DFT results

Crystal; Symmetry; System; Method; Remark; Result
non-crystalline InGaZnO4 formed by cooling at 270 kelvin per picosecond; -; "Ga atom (bonded to 4 O; 3.00 Å from the defect) at an O vacancy (charge +2; the missing O was bonded to 1 Ga and 2 Zn; nearest metals Ga at 2.0 Å, Ga at 3.0 Å, Zn at 3.0 Å, Zn at 3.0 Å and Ga at 3.1 Å)"; HSE06 on r2SCAN geometries; "such values missed their lab check; a learned potential made the glass; includes a lasting rearrangement of the glass"; ⁷¹Ga quadrupole coupling C_Q (eQV_zz/h) 17.3 MHz
amorphous Ga-Zn-O with Ga:Zn = 1:1; -; O atom (bonded to 1 Ga and 2 Zn at 1.80 to 2.03 Å), defect-free, quenched sample 2; r2SCAN with semicore states; "such values missed their lab check; a learned potential made the glass"; ¹⁷O quadrupole coupling C_Q (eQV_zz/h) 5.02 MHz
4H-SiC; -; selenium incorporated on the carbon sublattice (Se(C)), 4H polytype, hexagonal (h) C site, neutral; PBEsol (partly with r2SCAN force constants) + T-matrix; "not checked against measurements; from a small supercell, whose images affect the defect strongly"; phonon-scattering resonance frequency f_res 4.6 THz
organosilicate glass (SiCOH) with one methyl group to three Si (modelled as Si30C10O55H30); -; reaction Si-CH3 + HCl → Si-Cl + CH4 of one molecule with one Si-CH3 bond, mean over 3 typical bonds; rev-vdW-DF2 on r2SCAN+rVV10 geometries; "the same calculation in r2SCAN+rVV10 missed its lab check on reaction energies; the glass is a bond-switching model"; ΔE_rxn (vs. free molecule + empty glass, by-product removed to the gas phase, negative = favourable) -0.92 eV
polar orthorhombic (Pca21) HfO2 with Sr on 3.12% of the cation sites and compensating vacancies on 1.56% of the O sites; -; clamped to the polar phase's (111) plane at -3% biaxial strain, in its own lowest orientation, one quasi-random Hf31SrO63 cell; r2SCAN+rVV10; not checked against measurements; energy above the polar Pca2_1 film -0.3 meV per formula unit
pristine p(2×2)-reconstructed Ge(100) with buckled dimers; -; "Cl atom (in Cl3Hf; bonded to Hf; Cl-Hf 2.30 Å) of the adsorbed product of the step HfCl4 → HfCl3* + Cl*, coverage 0.78 per nm²"; HSE06 ΔSCF on r2SCAN+rVV10 geometries; "its lab check passed, but had no case like this; the product may have lower forms; less sure, as electrons probably drifted into a level that the hole pulls down"; Cl 2p3/2 XPS binding energy referred to the vacuum level of the surface before adsorption and calibrated to a single measured peak 204.32 eV
splitting of the silicon model compound SiHF2-SiH3 at the Si-Si bond by the F⁻ anion in water; -; 3 further explicit waters, etchant at 1 mol/L, associative path; ωB97M-V/SMD//B3LYP-D4; this method missed its lab check; "Gibbs energy at 25 °C of the third reaction intermediate (bond broken, new group bonded to the center) minus that of the separated reactants 27.4 kJ mol⁻¹; Gibbs energy ΔG of the post-reactive complex relative to the reactants at infinite separation (25 °C) -135.8 kJ mol⁻¹"
amorphous Si36O75H6 cell representing SiO2 with one OH per six silicon atoms; -; reaction Si-O + NH3 → Si-NH2 + H-O of one molecule with one Si-O bond, at one 1.62 Å bond picked for a low product, with the attacked Si bonded to 4 O, and the leaving O to 2 Si at an angle of 152° to the bond, in the product; r2SCAN+rVV10; the glass is a bond-switching model; "Si–O distance for the scissile bond (attacked to departing atom) 3.78 Å; Si(attacked)–N(molecule) distance 1.72 Å; distance d(N–H) between the molecule's N and the H being transferred 1.59 Å; internuclear distance r from the migrating H to the leaving-group O 1.02 Å"
HCN(a) → CN(a) + H(a) on the Rh(111) facet; -; -; harmonic transition-state theory on rev-vdW-DF2; this method missed its lab check on barriers; "log10 of the forward rate coefficient in s⁻¹ at 200 °C 6.1; log10 of the forward rate coefficient in s⁻¹ at 300 °C 7.5; log10 of the forward rate coefficient in s⁻¹ at 400 °C 8.5; log10 kb (s⁻¹ per site, unit coverages) at 300 °C 6.1; log10 γ at 300 °C, γ = reaction probability per gas-surface collision 0.0"
clean (110) surface of tungsten in comparison with amorphous SiO2 bearing 4.1 OH per square nanometer; -; "initial uptake of (cyclopentadienyl)tris(dimethylamido)hafnium after the inhibitor benzotriazole (100 Pa; a layer with a one-molecule gap in each cell wherever it stays), precursor at 10 Pa"; transition-state theory on r2SCAN+rVV10 (no better than guessing on published processes); "this method missed its lab check on sticking probabilities; first steps on ideal surfaces, not a film's selectivity; one patch of a glass that a learned potential made; the slab has a lower form; this approach missed its lab check on selectivity; uptake on SiO2 is rough; uptake on W(110) may be too high"; "log10 of the uptake rate ratio of W(110) to SiO2 at 150 °C 0.0; log10 of the uptake rate ratio of W(110) to SiO2 at 250 °C 1.4; log10 of the uptake rate ratio of W(110) to SiO2 at 350 °C 2.3"
hydrogenated amorphous silicon carbonitride (SiCN:H) with 21% H (modelled as Si46N32C26H28); -; reaction Si-H + HF → Si-F + H2 of one molecule with one Si-H bond, at one 1.49 Å bond picked as typical, with the attacked Si bonded to H at 1.49, N at 1.81, C at 1.94 and C at 2.13 Å, and the leaving H to 1 Si; r2SCAN on r2SCAN+rVV10 geometries; "not checked against measurements; the glass is a bond-switching model; this glass's gap and easiest reactions may be those of defects"; pre-reactive complex energy relative to the separated reactants (free molecule and empty glass) -0.90 eV
non-crystalline In–Ga–Zn oxide with [In]:[Ga]:[Zn] = 4:2:3; -; O atom (bonded to 2 In and 1 Ga at 1.81 to 2.17 Å), defect-free, quenched sample 3; HSE06 on r2SCAN geometries; "such values missed their lab check; a learned potential made the glass"; ¹⁷O quadrupole coupling C_Q (eQV_zz/h) 5.24 MHz
alpha-quartz SiO2; P3221; hydrogen interstitial complexed with an oxygen interstitial (H(i)–O(i)), net spin 0 μB at charge +1 and 1 μB at charge 0, in a metastable form at charge 0; HSE06; "a lower electronic state was found; such values missed their lab check"; "structural relaxation energy of the q = +1 state from the atomic positions of the q = 0 state 3.26 eV; structural relaxation energy of the q = 0 state from the atomic positions of the q = +1 state 5.15 eV"
reaction Ni(iPr-dad)2* → Ni(iPr-dad)* + iPr-dad* on Al/Ni-terminated NiAl(110); -; iPr-dad: 1,4-diisopropyl-1,4-diazabutadiene; rev-vdW-DF2; "this method missed its lab check; DFT didn't follow the whole path"; "ETS − EIS, with the adsorbed reactant as initial state 0.68 eV; apparent activation barrier, referenced to the gas-phase reactant -0.49 eV"
polar Pca2₁ phase of ZrO2 with 3.12 cat.% Sn; -; stress-free, one quasi-random Zr31SnO64 cell; HSE06 on r2SCAN+rVV10 geometries; not checked against measurements; calculated band-gap energy (counting any defect levels) 5.33 eV
isolated system of one neutral magnesium atom and one neutral niobium atom; -; lowest electronic state found, relative to the separate atoms; scalar-relativistic ωB97M-V; not checked against measurements; "two-body interaction energy at 1.8 Å separation 4.841 eV; two-body interaction energy at 2 Å separation 2.153 eV; two-body interaction energy at 2.2 Å separation 0.787 eV; two-body interaction energy at 2.4 Å separation 0.145 eV; two-body interaction energy at 2.6 Å separation -0.213 eV"
amorphous In-Zn oxide (In:Zn = 1:1); -; "O atom (neighbours Zn at 1.98 Å (which has 4 O), Zn at 2.00 Å (4 O), Zn at 2.06 Å (4 O), In at 2.17 Å (5 O); 2.73 Å from the defect) at an O vacancy (charge 0; the missing O was bonded to 3 In; nearest metals In at 1.8 Å, In at 1.9 Å, In at 2.7 Å, Zn at 3.0 Å and Zn at 3.3 Å), 1 eV broadening, energy scale calibrated to ZnO's measured peak"; r2SCAN with half a core hole; "not checked against measurements; a learned potential made the glass"; "X-ray absorption cross-section σ at O K-edge peak 1 of 4 1.16 Mb; absolute height of the 2nd of 4 peaks in the oxygen K-edge absorption spectrum 0.85 Mb; O K-edge absorption cross section at the 3rd of 4 peaks 0.51 Mb; cross section at the 4th of 4 maxima in the O K-edge XANES 0.48 Mb"
protolytic elimination of HCl from SnCl4 + N2H4 to form Sn(NH2NH)Cl3 in the gas phase; -; -; CCSD(T)//ωB97X-D3(BJ); "the same calculation in ωB97M-V missed its lab check on activation energies; the saddle lies below the separated products; its basis overbinds saddles with such heavy atoms, so the barrier is probably too low"; enthalpic barrier at 298 K from infinitely separated reactants along the singlet reaction path 51.7 kJ mol⁻¹
a free-standing (112) film of 8 cation layers cut from tetragonal (P42/nmc) Hf0.5Zr0.5O2; -; indexed on a 3.6 × 3.6 × 5.2 Å cell, Hf and Zr in alternate planes, with 2 H2O taken up on each face per 37 Å² cell; r2SCAN+rVV10; not checked against measurements; parent-crystal ΔE vs. bulk monoclinic (P21/c) 94.9 meV per cation
isolated system of one neutral chromium atom and one neutral iron atom; -; lowest electronic state found; scalar-relativistic r2SCAN; -; "gap from the lowest to the next electron configuration found with the atoms 1.6 Å apart 0.04 eV; gap from the lowest to the next electron configuration found with the atoms 1.8 Å apart 0.09 eV; gap from the lowest to the next electron configuration found with the atoms 2 Å apart 0.08 eV"
the aqueous half-reaction [Cu(C2H8N2)2(H2O)]²⁺ + e⁻ ⇌ [Cu(C2H8N2)2]⁺ + H2O; -; ligand, in any protonation state: ethylenediamine; r2SCAN-D4/SMD//B3LYP-D4 with 12 explicit outer waters; the method's mean absolute error on like measurements is 0.30 V; standard reduction potential vs. SHE -0.56 V
glassy HfO2; -; one H2 molecule, at one cell's bottleneck, centred 1.46 Å from the nearest atom of the undisturbed glass, closest contact H to O 1.70 Å, at the transition state; r2SCAN+rVV10; "a learned potential made the glass; bonds of the glass change; for the intact gas, which may also react with the glass; the gas reacts beyond the saddle; a lower path may be missing"; "atoms-in-molecules (AIM) net molecular charge -0.02 e; bond distance within the molecule 0.755 Å; maximum atomic displacement of the glass 0.66 Å; deformation energy of the glass 1.28 eV"
MoCl5* + AlH3* → AlH3Cl* + MoCl4* on Mo(110); -; -; harmonic transition-state theory on optB88-vdW//rev-vdW-DF2; "the same calculation in rev-vdW-DF2 missed its lab check on barriers; only an estimate, as no saddle converged"; "log10 k_fwd (s⁻¹ per site, unit coverages) at 200 °C 7.7; log10 k_fwd (s⁻¹ per site, unit coverages) at 300 °C 8.6; log10 k_fwd (s⁻¹ per site, unit coverages) at 400 °C 9.2"
the reaction CH3C(O)NC* → CH2C(O)NC* + H* on Ru(10-15); -; -; RPBE//rev-vdW-DF2; -; ETS − EIS, with the adsorbed reactant as initial state 0.61 eV
a bilayer of WSSe (S-W-Se from the bottom) on MoSSe (S-Mo-Se from the bottom) in AbA CaC stacking; -; sites lettered from the bottom, anions in capitals, strained to a common lattice; r2SCAN+rVV10; not checked against measurements; "ΔE relative to AbA BcB stacking 4.58 meV per unit cell; vertical separation between the closest atomic planes of neighboring layers 3.219 Å; electrostatic potential step Δφ across the slab (vacuum above minus below) 1463.1 mV; rigid-layer shear mode frequency 15.8 cm⁻¹; rigid-layer breathing mode frequency 29.2 cm⁻¹; electron transfer between the layers (positive when the upper layer gains electrons) -0.07 ×10¹² cm⁻²"
cubic ZnSe; F-43m; glide on (111) with slip vector 1/2[1-10], in the shuffle set, under 3% compressive strain along the plane's normal, counting the work against that constant stress; HSE06 on r2SCAN geometries; not checked against measurements; γus (normal and lateral relaxation) 696 mJ/m²
amorphous Ga-Zn-O with Ga:Zn = 1:5; -; "O atom (neighbours Zn at 1.87 Å (which has 2 O), Zn at 2.01 Å (4 O), Zn at 2.05 Å (4 O), Zn at 2.12 Å (4 O); 3.01 Å from the defect) at an O vacancy (charge +1; the missing O was bonded to 4 Zn; nearest metals Zn at 1.7 Å, Zn at 1.9 Å, Zn at 2.1 Å, Zn at 2.5 Å and Zn at 3.4 Å)"; LAK on r2SCAN geometries; "not checked against measurements; a learned potential made the glass; this form is never the stable one in HSE06"; "isotropic component of the ¹⁷O hyperfine tensor -21.5 MHz; oxygen-17 principal hyperfine parameter A of smallest magnitude -11.8 MHz; ¹⁷O hyperfine coupling Ayy (intermediate-magnitude principal value) -12.2 MHz; largest-magnitude principal component of the oxygen-17 hyperfine interaction -40.3 MHz"
Cl in place of one Si atom in the top plane of the Si-terminated NiSi2(111) surface; -; Cl relaxes off the site; rev-vdW-DF2; "this method missed its lab check on pure metals; metastable, as the impurity lies lower away from the site"; "Cl-for-Si substitutional energy with μ(Cl) = E(HCl, gas) − ½E(H2, gas) and μ(Si) = E(solid Si) per atom 0.22 eV; segregation energy relative to the equivalent site 4.6 Å below the surface (negative if this site is favored) -2.62 eV"
β-Ga2O3; C2/m; Ni on Ga's site, charge 0, spin 1/2, on the Ga site with 6 O at a mean 2.00 Å, about C1 symmetry, nucleus: O with 2 Ga at 1.85 to 1.96 Å and 1 Ni at 1.91 Å, 1.91 Å from the atom with the most spin; HSE06; -; PAW-sphere p spin population of the atom -0.015 electrons
cubic Al; Fm-3m; pair of substitutional silicon (replacing aluminum) and interstitial nitrogen atoms, 108-site supercell, 4.37 Å apart, sharing 1 host neighbour, N beside 4 Al; r²SCAN; -; "V_rel(pair) − ΣV_rel(isolated defects) 0.1 Å^3; greatest distance moved by a host atom 0.15 Å; Bader charge on Si -1.64 e; minimum Si-Al distance 2.71 Å; off-center displacement of Si 0.03 Å; Bader charge on N -2.46 e"
wurtzite GaN; P63mc; scandium incorporated on the gallium sublattice complexed with a vacant gallium site (Sc(Ga)–Va(Ga)), net spin 2 μB at charge +1 and 3 μB at charge 0; HISS + one-dimensional multiphonon theory with HSE06 coupling; "may be a broken-symmetry spin state; the spin is unsure; the pair isn't bound at some charges; other routes probably dominate; such values missed their lab check badly, and real capture can be far faster"; σp (direct multiphonon, 300 K, q = 0) 8.8e-18 cm²
gaseous CHClI; -; name: chloroiodomethyl radical; ωB97M-V without VV10//ωB97X-D3(BJ); -; net dipole moment 0.72 D